DFT results

Within DD-RSH-CAM, a Li substitutional on Zn in wurtzite zinc(II) oxide in No. 186 (remark: further charges may be stable) is found to have a charge-state transition level (+/0) referenced to the VBM of 0.67 eV, a charge-state transition level (+/0) under the CBM of 3.25 eV, a charge-state transition level (0/-) referenced to the VBM of 1.42 eV and a charge-state transition level (0/-) under the CBM of 2.50 eV. Experimentally, ZnO (P63mc) has a defect level above the valence band of 0.7 eV (for Li, deep acceptor, from zero-phonon energy derived with Huang-Rhys factor, photoluminescence) and a defect level above the valence band of 800 meV (for Li, deep acceptor, Zn site).
Within r2SCAN with HSE06 band edges, a Mg-on-Sn antisite defect in SnMgAg₂S₄ in No. 82 (remark: further charges may be stable) is found to have a charge-state transition level (-/2-) referenced to the VBM of 1.18 eV and a charge-state transition level (-/2-) under the CBM of 0.74 eV.
Within r2SCAN with HSE06 band edges, Cr on Li's site in Li4InAsO6 in C2 (site 2a at 0 0.67 0) is found to have a charge-state transition level (+/0) referenced to the VBM of 3.45 eV, a charge-state transition level (+/0) under the CBM of 1.44 eV, a charge-state transition level (0/3-) referenced to the VBM of 4.36 eV and a charge-state transition level (0/3-) under the CBM of 0.54 eV.
An O substitutional on Cl in TaI₂Cl₃ in No. 2 (lattice site 2i, frac. coords [0.1, 0.78, 0.61]) was studied in r2SCAN+rVV10 with HSE06 band edges, where its charge-state transition level (0/-) referenced to the VBM equals 1.14 eV and its charge-state transition level (0/-) under the CBM equals 1.31 eV.